First-principles data

Task: estimate the vdW-DF-cx result for the (010) surface of Sc2AlN3 (C2/c) (9.3 Å film) (remark: doubtful: it includes the strain energy of another functional's geometry).
Answer: surface energy 2.99 J/m²

Task: estimate the DFT (PBE) result for the (100) surface of BiCuSeO (P4/nmm) (4.0 Å film).
Answer: ionization potential 3.92 eV

Q: What does PET-MAD-S 1.6 (machine-learned potential) give for neutral carbon at an interstitial site (C_i) in RuCuAl2 (P4/mmm) (32-atom cell, from the pure elements)?
A: The formation energy is 2.90 eV.

Task: estimate the DFT (PBE) result for the (010) surface of HfZrTiN3 (Imm2) (8.9 Å film).
Answer: work function 2.10 eV

Q: What does revPBE give for the (100) surface of YFe2Si2 (I4/mmm) (5.9 Å film) (remark: doubtful: it includes the strain energy of another functional's geometry)?
A: The surface energy is 2.21 J/m².

Task: estimate the RPBE result for Pt2AuGa3 (C2) (remark: doubtful: the k-mesh, or the interpolation on it, may be too coarse).
Answer: density of states within about 0.4 eV of the Fermi level 0.343 states/eV per atom

Q: What does PET-OMat-S (machine-learned potential) give for a neutral cobalt self-interstitial (Co_i) in CoNiSi4 (R-3m) (24-atom cell, from the pure elements)?
A: The formation energy is -0.15 eV.

Q: What does DFT-LDA give for ordered VS1.5Te0.5 (P3m1)?
A: The density of states within about 0.4 eV of the Fermi level is 0.732 states/eV per atom, the spin polarisation near the Fermi level is -12.93 % and the largest spin moment on one atom is 0.863 μB.

Task: estimate the DFT (PBE) result for iron incorporated on the manganese sublattice (Fe_Mn) in 2-manganese tetraphosphide (16.7% Fe).
Answer: net spin moment of the cell 1 μB and largest spin moment on one atom 0.653 μB

Task: estimate the DFT (PBE) result for a (100) film of GaAlN2 (about 10 Å thick ({11-20} on the underlying hexagonal axes), with In for the outermost Al).
Answer: ionization potential 5.45 eV

Q: What does WC give for CaMgGe (F-43m)?
A: The hole mass (harmonic mean over directions) is 1.007 m_e.

Task: estimate the PET-OMat-S (machine-learned potential) result for a neutral gallium monovacancy (V_Ga) (next to 1 As and 3 Sb) in ordered Ga0.6Al0.4As0.4Sb0.6 (Cm) (30-atom cell, from the pure elements).
Answer: formation energy 2.00 eV

Task: estimate the rSCAN result for a neutral nitrogen monovacancy (V_N) (next to 6 Zr) in Hf2Zr2N3 (R3m) (28-atom cell, from the pure elements) (remark: doubtful: it includes the strain energy of another functional's geometry).
Answer: formation energy 4.13 eV

Q: What does DFT (PBEsol) give for the (100) surface of KCdSb (P4/nmm) (7.2 Å film)?
A: The mean distance to the nearest neighbour is 3.059 Å, the distance between the film's outermost nuclei is 5.202 Å and the shortest distance between two atoms is 2.774 Å.

Task: estimate the PBEsol+D3 result for CsKAgSbCl6 (F-43m).
Answer: bulk modulus 42 GPa

Q: What does MS2 give for an ultrathin sheet of PbSiAsSb (R3m) (1 layer) (remark: doubtful)?
A: The electron affinity is 4.29 eV.

Q: What does DFT (PBEsol) give for ordered In0.75Ga0.25P0.5Sb0.5 (Fmm2)?
A: The highest zone-centre vibration of the computed cell is 302.1 cm⁻¹ and the energy of mixing from In2PSb and Ga2PSb in the P-4m2 structure is 5.81 meV/atom.

Task: estimate the HSE06@PBE result for an ultrathin sheet of SnSSe (Cm) (2 layers) (remark: doubtful).
Answer: electron affinity 4.94 eV

Measurements on Si3N4 (phase not stated) find a mean surface energy of 1.8 J/m² (clean powder surface).
Task: estimate the PET-MAD-S 1.6 (machine-learned potential) result for the (0001) surface of β-Si3N4 (P63/m) (4.4 Å film).
Answer: surface energy 3.12 J/m²

Task: estimate the GFN1-xTB (tight binding) result for a neutral selenium monovacancy (V_Se) in 1T-platinum diselenide (P-3m1) (under +1.6% of biaxial strain in the (0001) plane, 27-atom cell).
Answer: density of states within about 0.4 eV of the Fermi level 0.469 states/eV per atom

Task: estimate the rev-vdW-DF2 result for an ultrathin sheet of ordered Sn0.5Ge0.5S (Pmc21) (2 layers) (remark: doubtful).
Answer: mean electron effective mass 0.65 electron masses

Task: estimate the optB88-vdW result for As substituting for Se in MoReS3Se (P3m1) (1 in 4) (remark: doubtful: it includes the strain energy of another functional's geometry).
Answer: substitution energy -0.40 eV

Q: What does DFT (PBEsol) give for the (11-20) surface of HfTaN2 (P-6m2) (4.5 Å film)?
A: The surface energy is 2.72 J/m².

Q: What does PBEsol+D3 give for an ultrathin sheet of TlGa3Ge4Te4 (Cm) (1 layer) (remark: doubtful)?
A: The electron affinity is 4.28 eV.

Q: What does LDA (VWN) give for a (010)-oriented film of titanium monosilicide (about 13 Å thick, with Zr for the outermost Ti)?
A: The density of states within about 0.2 eV of the Fermi level is 0.669 states/eV per atom.

Task: estimate the r2SCAN meta-GGA result for the (010) surface of copper germanium selenide (Cc) (6.0 Å film).
Answer: mean distance to the nearest neighbour 2.368 Å, distance between the film's outermost nuclei 4.473 Å and shortest distance between two atoms 2.339 Å

Q: What does PBEsol+D3(BJ) give for the (11-20) surface of ordered Cs0.5Na0.5Cl (R-3m) (11.1 Å film)?
A: The calculated smallest direct gap is 4.145 eV.

Q: What does DFT (PBE) give for a neutral nitrogen monovacancy (V_N) (site 1 of 3) in ZrTiNbN3 (Imm2) (30-atom cell)?
A: The mean outward shift of the defect site's first shell of neighbours is 0.058 Å and the largest shift of a host atom is 0.080 Å.

Q: What does r2SCAN meta-GGA give for ScInGa2O6 (R3) (remark: doubtful: it includes the strain energy of another functional's geometry)?
A: The formation energy is -2.42 eV per atom.

Task: estimate the PBE+D3(BJ) result for tellurium incorporated on the iodine sublattice (Te_I) in antimony selenoiodide (Pnma) (25% Te).
Answer: lattice constant a 8.630 Å, lattice constant b 4.009 Å, lattice constant c 10.42 Å, mean distance from the doped site to its 2 nearest neighbours 2.952 Å and change in volume per atom -2.189 %

Measurements on HfO2 (phase not stated) find a static permittivity of 25 (298 K).
Task: estimate the DFT (PBEsol) result for anatase HfO2 (I41/amd).
Answer: static dielectric constant 12.8

Q: What does DFT-LDA give for the (110) surface of ordered In0.5Al0.5N (I-42d) (5.0 Å film)?
A: The electron affinity is 4.67 eV.